DFT results

| compound | space group | system | theory | remark | result |
|---|---|---|---|---|---|
| β-Si₃N₄ | - | C_Si-C_Si, overall spin moment 0 μB when the defect charge is 0, 1 μB when it is -1, metastable arrangement when it is 0 | DD-r2SCAN + one-dimensional multiphonon theory with HSE06 coupling | one charge is never the lowest (negative U); the pair isn't bound at some charges; other routes probably dominate; such values missed their lab check badly, and real capture can be far faster | direct multiphonon capture cross-section at 300 K (hole capture at charge -1) 1.3e-21 cm² |
| Zn2SnO4 | P4122 | Er on Sn's site | r2SCAN meta-GGA | - | Bader charge of the Er atom (defect charge +1) 2.14 e; Bader charge of the Er atom (defect charge -1) 2.16 e |
| monoclinic Ga₂O₃ | - | C_O-N_O, charge +1, at a 3-fold site of O, C1 symmetry, local vibrational mode: the highest of 2, mainly a stretch of N-C | RPBE at r2SCAN's lattice | its lab check passed, but had no case like this | harmonic wavenumber 1452 cm-1 |
| ZnSe (zinc selenide) | - | As_Se center, charge -1, atom: Zn with 1 As at 2.36 Å and 3 Se at 2.49 Å, 2.4 Å from the defect | PBEsol ΔSCF on r2SCAN geometries | such values missed their lab check, which had only other elements | core-level Zn 2p binding-energy shift (relative to the perfect crystal) -0.73 eV |
| monoclinic ZrO2 | P21/c | F on O's site next to Si on Zr's site, charge 0, spin 1/2, on the O site with 4 Zr at a mean 2.21 Å, about C1 symmetry, nucleus: O with 1 Si at 1.68 Å and 2 Zr at 2.15 Å, 1.68 Å from the atom with the most spin | PBEsol on HSE06 geometries | this charge is never the stable one | isotropic ¹⁷O hyperfine coupling a -25.2 MHz; axial ¹⁷O hyperfine coupling b (A∥ = a + 2b) -7.48 MHz; quadrupole coupling eQVzz/h of ¹⁷O 2.08 MHz; net spin on the atom (in its Voronoi cell) 0.046 electrons |
| clean InP(110) | - | etch step (*Cl)(*PCl)InCl2 → the surface without it + InCl3(g) (InCl3 leaving; once the site has reacted with 3 Cl2), 1.47 nm² supercell | RPBE//r2SCAN+rVV10 | not checked against measurements; it's only for a move to another site | reaction energy (to the adsorbed products, before desorption) 0.00 eV |
| NO on F-functionalized α-cristobalite SiO₂(101) (4.9 F per nm²) | - | non-dissociative adsorption, θ = 0.61 nm⁻² | r2SCAN+rVV10 | - | shortest nonbonded distance from adsorbate N to surface Si 3.40 Å; largest change in N-O bond length on adsorption -0.001 Å |
| α-Ga₂O₃:In (R-3c) with In_Ga on 6.25% of Ga sites, 2.6×10²¹ cm⁻³ | - | periodic dopants in the neutral charge state, lattice vectors of the r2SCAN-relaxed undoped host, spin-orbit effects omitted | HSE06 on r2SCAN geometries | not checked against measurements | dopant scattering potential for electrons (rms matrix element times cell volume, between states 0.86 Å⁻¹ apart and 1.91 eV from the band edge) 23 eV Å³ |
| a Ga vacancy near the interface of Al2SiO5 on GaN(0001) | - | 6.1 Å into the GaN from interface 1, the Ga face, (0001), of GaN against Al2SiO5, at a site bonded to 4 N | HSE06 hybrid DFT | one site in one model; this method missed its lab check | transition level above valence band of amorphous Al2SiO5 (-1/-2) 2.63 eV; transition level below conduction band of amorphous Al2SiO5 (-1/-2) 3.09 eV; transition level above valence band of GaN (-2/-3) 2.27 eV; transition level below conduction band of GaN (-2/-3) 0.94 eV; transition level above valence band of amorphous Al2SiO5 (-2/-3) 3.05 eV; transition level below conduction band of amorphous Al2SiO5 (-2/-3) 2.66 eV |
| the gas-phase dissociation Cr(CO)4(CNMe)⁻ → Cr(CO)3(CNMe)⁻ + CO | - | CNMe: methyl isocyanide | ωB97M-V//ωB97X-D3(BJ) | not checked against measurements | dissociation energy at 0 K 1.78 eV |
| amorphous gallium-zinc oxide (1:2 Ga:Zn) | - | Ga atom (bonded to 4 O; 3.08 Å from the defect) at an O vacancy holding two H (charge 0; as two H on metals; the missing O was bonded to 1 Ga and 3 Zn; nearest metals Zn at 2.0 Å, Ga at 2.2 Å, Zn at 2.3 Å, Zn at 2.3 Å and Ga at 3.3 Å) | r2SCAN meta-GGA | such values missed their lab check; a learned potential made the glass; the sign means little, as η is near 1 | quadrupole coupling C_Q of ⁷¹Ga -8.3 MHz; field-gradient asymmetry η 0.92 |
| amorphous indium-zinc oxide (1:5 In:Zn) | - | O atom (bonded to 4 Zn; 2.77 Å from the defect) at interstitial H (charge -1; as H on metal; nearest metals Zn at 1.7 Å, In at 1.9 Å, In at 2.8 Å, Zn at 2.8 Å and Zn at 2.9 Å) | r2SCAN meta-GGA | such values missed their lab check; a learned potential made the glass; usually not the lowest form at this charge | quadrupole coupling C_Q of ¹⁷O 1.97 MHz; field-gradient asymmetry η 0.53 |